First-principles data

Crystal; Space group; Case; Method; Remark; Result; experiment
rock-salt MgO; -; Cu incorporated on the Mg sublattice, N↑ − N↓ equivalent to 1 μB at q = 0 and 0 μB at q = -1; DFT-r2SCAN; this method missed its lab check; "transition level above valence band (0/-1) 3.10 eV; transition level below conduction band (0/-1) 2.59 eV"; -
Cu₂O(111) (clean surface); -; Si atom (bonded to 3 C and Cl) of intact adsorbed SiMe3Cl, at a coverage of 0.81/nm²; PBEsol ΔSCF on r2SCAN+rVV10 geometries; "not checked against measurements; another termination may be more stable; the surface is metastable, as it has a lower form; includes a rearrangement of the slab; at best metastable, as a reacted form is lower; less sure, as electrons probably drifted into a level that the hole pulls down"; core-level Si 2p3/2 binding-energy shift (relative to Si bonded to 3 C and Cl in gaseous SiMe3Cl) -0.08 eV; -
AlN with dual cation substitution by Ca (8.33%) and Ti (8.33%) in the layered-hexagonal (h-BN-type) phase, layers held planar; -; epitaxially strained to the (0001) plane of the wurtzite phase at +1% biaxial strain, single Al₄₀Ca₄Ti₄N₄₈ SQS; DFT-PBEsol; not checked against measurements; "lattice constant a 3.219 Å; lattice constant c 4.413 Å"; -
MgO₂Zn; Pmc2₁; Li incorporated on the Zn sublattice, ordered phase of the alloy; DFT-r2SCAN; -; "unpaired electrons (charge 0) 1; unpaired electrons (charge -1) 0.0"; -
an O vacancy holding one H in amorphous SnO2; -; charge -1, with H bonded to Sn at 1.85 Å, Sn at 1.92 Å, and 2.62 Å from the nearest O; DFT-r2SCAN; "a learned potential made the glass; this method's wavenumbers just missed their lab check"; "highest harmonic wavenumber of H 1553 cm-1; Bader charge of H -0.41 e"; -
α-Al2O3; R-3c; La on Al's site next to a vacancy of O, net spin 0 μB at charge +2 and 1 μB at charge +1, in a metastable form at charge +1; DD-r2SCAN; -; "transition level above valence band (+2/+1) 5.37 eV; transition level below conduction band (+2/+1) 4.78 eV"; -
gas-phase abstraction Ru(acac)3 + CH3 → Ru(CH3C(O)CHC(CH2)O)(acac)2 + CH4; -; acac: acetylacetonate; r2SCAN-D4//ωB97X-D3(BJ); the same calculation in ωB97M-V missed its lab check on transition metals' reaction enthalpies; reaction enthalpy at 298 K -62.8 kJ/mol; -
a-InGaZnO (In:Ga:Zn = 2:3:1); -; "O atom (bonded to 3 In; 1.81 Å from the defect) at interstitial H (charge -1; as a hydroxyl; nearest metals In at 2.6 Å, In at 2.7 Å, In at 2.7 Å, In at 2.8 Å and In at 2.9 Å)"; DFT-r2SCAN; "such values missed their lab check; a learned potential made the glass; it may ionize in a larger cell; metals trap two of the electrons, and in HSE06 such forms are almost never as stable as charge +1; includes a lasting rearrangement of the glass"; "quadrupole coupling C_Q of ¹⁷O 3.75 MHz; field-gradient asymmetry η 0.89"; -
CSi; P6₃mc; Si recoil, 4H phase, one MD run in a 192-atom cell at 0 K, primary knock-on atom at one of the nonequivalent lattice sites with 4 carbon neighbours, launched with 61.6 eV roughly 3° from [0001] and 3° from head-on with a bonded atom, its line of flight missing the carbon atom 1.9 Å ahead by 0.1 Å; DFT-r2SCAN; not checked against measurements; energy stored in the relaxed damage 5.95 eV; -
a shorted capacitor of polar (Pca21) HfO2 (001) between Mo(110) electrodes; -; 8 cation planes thick, bcc Mo strained to fit the film, abrupt single-domain model, polarization counted from cubic fluorite, with 1/2 O added for each outermost cation at its top interface, polarized toward the top interface; PBEsol on r2SCAN+rVV10 geometries; not checked against measurements; out-of-plane electric field in the film (negative if it opposes the polarization) -0.8 MV/cm; -
SiO₂/GaN(11̄00) interface; -; "Si atom (bonded to 2 O at 1.61 to 1.68 Å, 1 N at 1.80 Å and 1 Si at 2.48 Å; 1.4 Å from the defect's centre; 0.8 Å into the amorphous SiO2 from the interface) at an O vacancy (charge 0; 1.4 Å into the amorphous SiO2 from the interface) in a stack"; r2SCAN ΔSCF on HSE06 geometries; "atoms' shifts narrowly missed their lab check; one small model of the interface; the frozen core made Si's shifts 12% too large in test molecules"; core-level Si 2p binding-energy shift (relative to the mean line inside the amorphous SiO2 without the defect) -1.37 eV; -
wurtzite AlN; P63mc; W on Al's site, charge +2, 1 unpaired electron, no free-carrier scattering, averaged over directions; r2SCAN + T-matrix and Boltzmann transport; "this method missed its lab check on dopants that give free carriers; the defect's scattering is probably a little low; leaves out scattering by the defect's spin or reorientation; rough, as it's largely extrapolated to long waves; the force constants are rough"; lattice thermal conductivity at 300 K (1e21 defects/cm³) 22.1 W/(m K); -
amorphous Ga-Zn-O with Ga:Zn = 1:2; -; "O atom (bonded to 1 Ga and 3 Zn; 2.68 Å from the defect) at an O vacancy (charge 0; the missing O was bonded to 1 Ga and 3 Zn; nearest metals Zn at 1.4 Å, Ga at 1.7 Å, Zn at 2.5 Å, Zn at 2.7 Å and Zn at 2.8 Å)"; LAK on r2SCAN geometries; "such values missed their lab check; a learned potential made the glass"; quadrupole coupling C_Q of ¹⁷O -1.22 MHz; -
alpha-quartz SiO2; P3221; Al on Si's site next to interstitial Li, charge -1, spin 1/2, about C1 symmetry, nucleus: O with 2 Si at 1.66 to 1.73 Å and 1 Li at 1.83 Å, 1.73 Å from the atom with the most spin; DFT-HSE06; "this charge is never the stable one; the sign means little, as η is near 1"; "quadrupole coupling eQVzz/h of ¹⁷O 3.05 MHz; field-gradient asymmetry η 0.96"; -
Co(41̄3̄0); P6₃/mmc; unreconstructed stepped surface, (101̄0) terraces with closely spaced top two planes, edge termination second lowest in PBEsol energy, with 5-fold coordinated Co as its least coordinated atom; LDA on rescaled PBEsol geometries; not checked against measurements; surface energy 3.4 J/m²; Co (phase not stated): mean surface energy 2.282 J/m² (high temperature, printed temperature unit doubtful)
complex of added Cl and an As dangling bond (back bonds to two Ga and one In) in the vicinity of the Al₂O₃–In₀.₅Ga₀.₅As(110) interface; -; 0.6 Å deep in In₀.₅Ga₀.₅As, from interface 1 at its top (110) face bordering Al₂O₃; DFT-HSE06; "one site in one model; the passivant doesn't stay bonded at the defect; the defect moves or rebonds away from this site; its depth differs with its charge"; "net spin moment (charge state -1) 1 μB; length of the Cl atom's shortest bond, to Al (charge state -1) 2.243 Å; intrinsic atomic orbital (IAO) charge of the Cl atom (charge state -1) -0.22 e; largest Hirshfeld spin of one atom, on As (charge state -1) 0.67 μB"; -